Simulation summary

Calculations on the fluorite CaF2(111)/rhombohedral MgPdF6(0001) heterointerface with r²SCAN+rVV10 with HSE06 band edges yield a valence-band edge of CaF2 above that of MgPdF6 of -0.0881 eV and a conduction-band edge of CaF2 above that of MgPdF6 of 5.17 eV. With r²SCAN+rVV10 with HSE06 band edges, we obtain for the tetragonal K2PdCl4(001)/cubic C(100) heterointerface a valence-band edge of K2PdCl4 above that of C of 0.914 eV and a conduction-band edge of K2PdCl4 above that of C of -1.34 eV. Calculations on In0.0625Ga0.9375As/AlAs on GaAs(001) with HSE06+SOC yield a conduction-band edge of AlAs above that of In0.0625Ga0.9375As of 0.169 eV, a valence-band edge of In0.0625Ga0.9375As above that of AlAs of 0.611 eV, a calculated Eg(In0.0625Ga0.9375As) of 1.19 eV and a calculated Eg(AlAs) of 1.97 eV. With r²SCAN+rVV10, we obtain for a tetragonal Nb5Si3(100)/triclinic HfZrO4(001) [baddeleyite (001)] junction (remark: this method failed a lab check: work of separation) an interface separation energy of 2.06 J/m^2.